{"formula": "Mg₄Pd₅Sn", "sg": "P4/mmm", "xc": "r2SCAN", "imaginary dielectric function ε_2 (interband only) at 3 eV": 7.4, "imaginary dielectric function ε_2 (interband only) at 5 eV": 5.3}
{"formula": "Y₂ScRh₃", "sg": "Cmmm", "xc": "r2SCAN", "imaginary dielectric function ε_2 (interband only) at 3 eV": 7.9, "imaginary dielectric function ε_2 (interband only) at 5 eV": 10}
{"formula": "La₄Ni₂Zn₃", "sg": "P2/m", "xc": "r2SCAN", "imaginary dielectric function ε_2 (interband only) at 0.5 eV": 91, "imaginary dielectric function ε_2 (interband only) at 0.75 eV": 59, "imaginary dielectric function ε_2 (interband only) at 1 eV": 44, "imaginary dielectric function ε_2 (interband only) at 1.25 eV": 30, "imaginary dielectric function ε_2 (interband only) at 1.5 eV": 22, "imaginary dielectric function ε_2 (interband only) at 2 eV": 19}
{"formula": "YNb₂Ru₂", "sg": "I4/mmm", "xc": "r2SCAN", "imaginary dielectric function ε_2 (interband only) at 0.5 eV": 68, "imaginary dielectric function ε_2 (interband only) at 0.75 eV": 41, "imaginary dielectric function ε_2 (interband only) at 1 eV": 25, "imaginary dielectric function ε_2 (interband only) at 1.25 eV": 17, "imaginary dielectric function ε_2 (interband only) at 1.5 eV": 17, "imaginary dielectric function ε_2 (interband only) at 2 eV": 20}
{"formula": "CaRhPtGa2", "sg": "I-4m2", "xc": "r2SCAN", "imaginary dielectric function ε_2 (interband only) at 3 eV": 8.6, "imaginary dielectric function ε_2 (interband only) at 5 eV": 4.8}
{"formula": "Pd₈AgAl₂", "sg": "Immm", "xc": "r2SCAN", "imaginary dielectric function ε_2 (interband only) at 0.5 eV": 84, "imaginary dielectric function ε_2 (interband only) at 0.75 eV": 57, "imaginary dielectric function ε_2 (interband only) at 1 eV": 40, "imaginary dielectric function ε_2 (interband only) at 1.25 eV": 31, "imaginary dielectric function ε_2 (interband only) at 1.5 eV": 25, "imaginary dielectric function ε_2 (interband only) at 2 eV": 19}
{"formula": "Ba₂CaPd₂", "sg": "Immm", "xc": "r2SCAN", "imaginary dielectric function ε_2 (interband only) at 0.5 eV": 29, "imaginary dielectric function ε_2 (interband only) at 0.75 eV": 22, "imaginary dielectric function ε_2 (interband only) at 1 eV": 23, "imaginary dielectric function ε_2 (interband only) at 1.25 eV": 19, "imaginary dielectric function ε_2 (interband only) at 1.5 eV": 16, "imaginary dielectric function ε_2 (interband only) at 2 eV": 12}
{"formula": "LaPtAl2", "sg": "Cmcm", "xc": "r2SCAN", "imaginary dielectric function ε_2 (interband only) at 0.5 eV": 37, "imaginary dielectric function ε_2 (interband only) at 0.75 eV": 24, "imaginary dielectric function ε_2 (interband only) at 1 eV": 24, "imaginary dielectric function ε_2 (interband only) at 1.25 eV": 28, "imaginary dielectric function ε_2 (interband only) at 1.5 eV": 27, "imaginary dielectric function ε_2 (interband only) at 2 eV": 20}
{"formula": "YAgBi₂", "sg": "P4/nmm", "xc": "r2SCAN+rVV10", "imaginary dielectric function ε_2 (interband only) at 3 eV": 17, "imaginary dielectric function ε_2 (interband only) at 5 eV": 6.5}
{"formula": "AgAu4Zn3", "sg": "P4/mmm", "xc": "r2SCAN", "imaginary dielectric function ε_2 (interband only) at 3 eV": 6.6, "imaginary dielectric function ε_2 (interband only) at 5 eV": 4.3}
{"formula": "Ti₆Pb₂O", "sg": "P3̄m1", "xc": "r2SCAN", "imaginary dielectric function ε_2 (interband only) at 3 eV": 12, "imaginary dielectric function ε_2 (interband only) at 5 eV": 11}
{"formula": "La2Au4GeBi", "sg": "P-3m1", "xc": "r2SCAN", "imaginary dielectric function ε_2 (interband only) at 0.5 eV": 67, "imaginary dielectric function ε_2 (interband only) at 0.75 eV": 44, "imaginary dielectric function ε_2 (interband only) at 1 eV": 25, "imaginary dielectric function ε_2 (interband only) at 1.25 eV": 27, "imaginary dielectric function ε_2 (interband only) at 1.5 eV": 21, "imaginary dielectric function ε_2 (interband only) at 2 eV": 16}
{"formula": "LaSc2Cu9", "sg": "P63/mmc", "xc": "r2SCAN", "imaginary dielectric function ε_2 (interband only) at 3 eV": 11, "imaginary dielectric function ε_2 (interband only) at 5 eV": 6.6}
{"formula": "RbK₂Te₃", "sg": "Cmcm", "xc": "r2SCAN+rVV10", "imaginary dielectric function ε_2 (interband only) at 0.5 eV": 0.80, "imaginary dielectric function ε_2 (interband only) at 0.75 eV": 0.19, "imaginary dielectric function ε_2 (interband only) at 1 eV": 0.05, "imaginary dielectric function ε_2 (interband only) at 1.25 eV": 0.08, "imaginary dielectric function ε_2 (interband only) at 1.5 eV": 0.16, "imaginary dielectric function ε_2 (interband only) at 2 eV": 0.11}
{"formula": "Ti₂RuIn", "sg": "P4/mmm", "xc": "r2SCAN", "imaginary dielectric function ε_2 (interband only) at 0.5 eV": 33, "imaginary dielectric function ε_2 (interband only) at 0.75 eV": 25, "imaginary dielectric function ε_2 (interband only) at 1 eV": 26, "imaginary dielectric function ε_2 (interband only) at 1.25 eV": 28, "imaginary dielectric function ε_2 (interband only) at 1.5 eV": 31, "imaginary dielectric function ε_2 (interband only) at 2 eV": 33}
{"formula": "Co2FeGe", "sg": "P4/mmm", "xc": "r2SCAN", "imaginary dielectric function ε_2 (interband only) at 0.5 eV": 44, "imaginary dielectric function ε_2 (interband only) at 0.75 eV": 32, "imaginary dielectric function ε_2 (interband only) at 1 eV": 18, "imaginary dielectric function ε_2 (interband only) at 1.25 eV": 16, "imaginary dielectric function ε_2 (interband only) at 1.5 eV": 18, "imaginary dielectric function ε_2 (interband only) at 2 eV": 30}
{"formula": "ordered LaPd₂In₀.₅Al₀.₅", "sg": "P3̄m1", "xc": "r2SCAN", "imaginary dielectric function ε_2 (interband only) at 3 eV": 10, "imaginary dielectric function ε_2 (interband only) at 5 eV": 7.0}
{"formula": "Sr₃Ni₆Sb₄P₂", "sg": "Immm", "xc": "r2SCAN", "imaginary dielectric function ε_2 (interband only) at 0.5 eV": 46, "imaginary dielectric function ε_2 (interband only) at 0.75 eV": 29, "imaginary dielectric function ε_2 (interband only) at 1 eV": 22, "imaginary dielectric function ε_2 (interband only) at 1.25 eV": 25, "imaginary dielectric function ε_2 (interband only) at 1.5 eV": 19, "imaginary dielectric function ε_2 (interband only) at 2 eV": 12}
{"formula": "YZrPt", "sg": "Pnma", "xc": "r2SCAN", "imaginary dielectric function ε_2 (interband only) at 3 eV": 11, "imaginary dielectric function ε_2 (interband only) at 5 eV": 13}
{"formula": "MgHf₃Ru₄", "sg": "P4/mmm", "xc": "r2SCAN", "imaginary dielectric function ε_2 (interband only) at 0.5 eV": 28, "imaginary dielectric function ε_2 (interband only) at 0.75 eV": 13, "imaginary dielectric function ε_2 (interband only) at 1 eV": 9.1, "imaginary dielectric function ε_2 (interband only) at 1.25 eV": 11, "imaginary dielectric function ε_2 (interband only) at 1.5 eV": 13, "imaginary dielectric function ε_2 (interband only) at 2 eV": 21}
{"formula": "MgZr₂In₅", "sg": "Pbam", "xc": "r2SCAN", "imaginary dielectric function ε_2 (interband only) at 3 eV": 15, "imaginary dielectric function ε_2 (interband only) at 5 eV": 12}
{"formula": "BaAu₂Ga", "sg": "Pmmn", "xc": "r2SCAN", "imaginary dielectric function ε_2 (interband only) at 3 eV": 7.5, "imaginary dielectric function ε_2 (interband only) at 5 eV": 5.6}
{"formula": "PdCu₆Zn", "sg": "P6̄m2", "xc": "r2SCAN", "imaginary dielectric function ε_2 (interband only) at 0.5 eV": 156, "imaginary dielectric function ε_2 (interband only) at 0.75 eV": 41, "imaginary dielectric function ε_2 (interband only) at 1 eV": 18, "imaginary dielectric function ε_2 (interband only) at 1.25 eV": 13, "imaginary dielectric function ε_2 (interband only) at 1.5 eV": 14, "imaginary dielectric function ε_2 (interband only) at 2 eV": 14}
{"formula": "SrRhC₂", "sg": "Amm2", "xc": "r2SCAN", "imaginary dielectric function ε_2 (interband only) at 0.5 eV": 0.02, "imaginary dielectric function ε_2 (interband only) at 0.75 eV": 0.07, "imaginary dielectric function ε_2 (interband only) at 1 eV": 0.33, "imaginary dielectric function ε_2 (interband only) at 1.25 eV": 4.2, "imaginary dielectric function ε_2 (interband only) at 1.5 eV": 8.0, "imaginary dielectric function ε_2 (interband only) at 2 eV": 14}
{"formula": "Y₂Sc₃Se₆", "sg": "C2/m", "xc": "r2SCAN", "imaginary dielectric function ε_2 (interband only) at 0.5 eV": 9.2, "imaginary dielectric function ε_2 (interband only) at 0.75 eV": 18, "imaginary dielectric function ε_2 (interband only) at 1 eV": 6.4, "imaginary dielectric function ε_2 (interband only) at 1.25 eV": 3.0, "imaginary dielectric function ε_2 (interband only) at 1.5 eV": 2.3, "imaginary dielectric function ε_2 (interband only) at 2 eV": 1.4}
{"formula": "LaGaSi", "sg": "P3m1", "xc": "r2SCAN", "imaginary dielectric function ε_2 (interband only) at 0.5 eV": 52, "imaginary dielectric function ε_2 (interband only) at 0.75 eV": 40, "imaginary dielectric function ε_2 (interband only) at 1 eV": 34, "imaginary dielectric function ε_2 (interband only) at 1.25 eV": 27, "imaginary dielectric function ε_2 (interband only) at 1.5 eV": 22, "imaginary dielectric function ε_2 (interband only) at 2 eV": 17}
{"formula": "La2RhPd3P4", "sg": "P-4m2", "xc": "r2SCAN", "imaginary dielectric function ε_2 (interband only) at 3 eV": 12, "imaginary dielectric function ε_2 (interband only) at 5 eV": 7.7}
{"formula": "Ca₃Pd₆In₂", "sg": "Im3̄m", "xc": "r2SCAN", "imaginary dielectric function ε_2 (interband only) at 3 eV": 13, "imaginary dielectric function ε_2 (interband only) at 5 eV": 3.4}
{"formula": "Hf₈C₃N₃S₂", "sg": "P3̄m1", "xc": "r2SCAN", "imaginary dielectric function ε_2 (interband only) at 3 eV": 6.4, "imaginary dielectric function ε_2 (interband only) at 5 eV": 6.8}
{"formula": "Sr₂TaNb₄O₉", "sg": "P4/mmm", "xc": "r2SCAN", "imaginary dielectric function ε_2 (interband only) at 3 eV": 5.5, "imaginary dielectric function ε_2 (interband only) at 5 eV": 3.7}
{"formula": "V₆BC₃", "sg": "P2₁/m", "xc": "r2SCAN", "imaginary dielectric function ε_2 (interband only) at 0.5 eV": 63, "imaginary dielectric function ε_2 (interband only) at 0.75 eV": 50, "imaginary dielectric function ε_2 (interband only) at 1 eV": 41, "imaginary dielectric function ε_2 (interband only) at 1.25 eV": 36, "imaginary dielectric function ε_2 (interband only) at 1.5 eV": 32, "imaginary dielectric function ε_2 (interband only) at 2 eV": 25}
{"formula": "Zr₂P₃S", "sg": "P4mm", "xc": "r2SCAN", "imaginary dielectric function ε_2 (interband only) at 3 eV": 15, "imaginary dielectric function ε_2 (interband only) at 5 eV": 14}